According to r²SCAN+rVV10, R3m BaTiO3(11-20) on P31c Si3N4(10-10) has a work of separation of 2.75 J/m², a shortest distance across of 1.67 Å and an interface dipole of -3.21 eV.